neighboring La–vacancy pair in HfO2 (4-fold vacancy site, Δμ(O) = −1 eV) | VASP (PBEsol, Makov-Payne) (remark: Fermi level 2 eV below the conduction edge) | formation energy of the defect 4.23 eV